[r2SCAN] Nb2CuSn in P4/mmm: ρ × λ parallel to the c axis = 13.40 10⁻¹⁶ Ω m²
[r2SCAN] Y₃CuZn₂ in #123: heat of formation = -0.35 eV per atom
[HSE06] β-tellurium(VI) oxide, -3% isotropic strain within the (112̄0) plane: calculated direct band gap = 3.383 eV
[HSE06] Sr₂HfPtO₆ in #12, biaxially strained by +3% in the (001) plane, cell otherwise fixed: calculated direct band gap = 3.287 eV
[MACE-MPA-0 (machine-learned potential)] β-cristobalite silicon(IV) oxide in #122, biaxially strained by +4.5% in the (110) plane, cell otherwise fixed: elastic strain energy = 17.35 meV per atom, direction-averaged in-plane stress σip (positive for tension) = 3.791 GPa
[SevenNet-l3i5 (machine-learned potential)] V₂WTi₂ in #166: mean atomic volume = 15.3 Å^3/atom
[r2SCAN] MgTaCu2 in P4/mmm, on the lattice of MgTaRu2: lowest Γ-point phonon frequency excluding acoustic modes (imaginary reported as negative) = 135.5 1/cm
[WC] CuTaO3 in R-3 (remark: doubtful: it includes the strain energy of another functional's geometry): heat of formation = -1.97 eV per atom
[LDA] Sn4SiGe5 in Imm2, -3% biaxial strain in the (010) plane, other dimensions held: density of states within about 0.2 eV of the Fermi energy = 0.058 states/eV per atom, elastic strain energy = 22.21 meV per atom, direction-averaged in-plane stress σip (positive for tension) = -4.907 GPa
[r2SCAN] Al₄N₃P in #8: volumetric mass density = 3.012 g/cm^3, mean nearest-neighbor separation = 1.948 Å, lattice parameter a = 10.88 Å, b lattice parameter = 3.273 Å, c-axis lattice parameter = 5.696 Å, conventional-cell β = 100.5 °
[PBEsol] Mg₃Nb₂O₈ in #12: G_VRH = 53.47 GPa, isotropic Young's modulus in the Voigt–Reuss–Hill (VRH) scheme = 138.5 GPa, ν_VRH = 0.295, longitudinal sound speed in the polycrystalline material = 6.626 km s⁻¹, aggregate shear-wave velocity VS = 3.572 km s⁻¹
[PBEsol] Ti₄ZnInO₂ in #187: B0 = 150 GPa
[PBEsol] Ge₅STe₄ in #166: B0 = 59 GPa
[rMS-RPBEl] Ta2CrRu in Fm-3m: mean atomic volume = 15.1 Å^3/atom
[r2SCAN] Nb5Ni in Cmmm, -1% biaxial strain in the (001) plane: density of states within about 0.2 eV of the Fermi energy = 0.934 states/eV per atom, elastic strain energy = 2.927 meV per atom, direction-averaged in-plane stress σip (positive for tension) = -2.712 GPa
[PBEsol] Cs₂SrMg₂S₄ in #12, biaxially strained by +1.6% in the (001) plane, cell otherwise fixed: elastic strain energy = 3.147 meV per atom, direction-averaged in-plane stress σip (positive for tension) = 1.058 GPa